Formula & Space group & Theory & Shear modulus (Hill average) [GPa] & Young's modulus (Hill average) [GPa] & Elastic constant C11 [GPa] & Elastic constant C12 [GPa] & Elastic constant C44 [GPa] & Poisson's ratio (Hill average) \\
\hline
Y3SiC & Pm-3m & MACE-MPA-0 (machine-learned potential) & 58.30 & 144.3 & 182.9 & 46.05 & 52.37 & 0.238 \\